Calculated properties

- NiO (Fm-3m): r2SCAN+U spacing between the uppermost valence band and the next one of like spin 0.00 eV
- Rh2UO6 (P42/mnm): r²SCAN hole effective mass in the ab plane 2.1 m_e, hole effective mass along c 1.6 m_e
- Nb$_{3}$SCl$_{7}$ (P3m1, #156): r2SCAN+rVV10 volume 22.1 Å3/atom
- Y6Ga2S3 (C2/m): r²SCAN occupation n_4d per Y atom 2.0, occupied Y 4d band center relative to the Fermi level -2.43 eV, occupation n_4s per Ga atom 1.2, occupied Ga 4s band center relative to the Fermi level -6.01 eV, occupation n_4p per Ga atom 2.5, occupied Ga 4p band center relative to the Fermi level -1.26 eV